First-principles data

Formula	Symmetry	Case	Functional	Remark	Result
CrFeIr2	Pmmm	-	PBEsol+DMFT	-	largest persistent d-electron local moment in the paramagnet 1.346 μB; max. d-shell μ_inst 2.198 μB; mass enhancement m*/m 2.120
SrCoSb	P63/mmc	-	DFT-PBEsol	-	density 6.114 g cm⁻³; mean nearest-neighbour (NN) spacing 2.769 Å; lattice parameter along the a axis 4.269 Å; cell parameter along the c axis 9.235 Å; average Co-site bond length (3 nearest neighbors) 2.465 Å
Fe2Ga2S5	P-3m1	-	BEEF-vdW	not the ground state	E_f -0.48 eV atom⁻¹
RbNaPb2Sb2	P3m1	-	hybrid DFT (HSE06)	-	calculated lowest direct bandgap 0.755 eV
Y2AlCo3	R-3m	on the lattice of Y2FeCo3	PBEsol+DMFT	-	largest persistent d-electron local moment in the paramagnet 0.257 μB; max. d-shell μ_inst 1.437 μB; mass enhancement m*/m 1.407
CoRhCl6	R-3	at 6 GPa	DFT (r2SCAN)	doubtful: the run may have ended in a false, metastable or unconverged electronic or spin state	ΔV/V_0 -9.558 %
HfTaSiGe	P21/m	-	DFT (r2SCAN)	-	average Ta-site bond length (7 nearest neighbors) 2.695 Å
RbAgC2	P4/mmm	-	DFT (LDA)	-	Voigt–Reuss–Hill shear modulus 16.03 GPa; polycrystalline Young's modulus (Hill) 41.80 GPa; second-order elastic constant C11 30.01 GPa; second-order elastic constant C12 19.26 GPa; second-order elastic constant C13 1.77 GPa